Q: What does PBEsol+D3 give for wurtzite ZnTe (P63mc) (wurtzite-type initial configuration)?
A: The ΔE relative to P63mc (form 1) is 1.50 meV per atom.

Q: What does PBEsol give for CaMgAg2Au3 (C2)?
A: The arithmetic mean of the Voigt and Reuss shear moduli is 27.68 GPa, the E_VRH is 75.71 GPa, the ν_VRH is 0.367, the polycrystalline longitudinal sound velocity is 3.484 km/s, the aggregate shear-wave velocity V_S is 1.595 km/s and the Debye temperature from elastic constants is 200.6 K.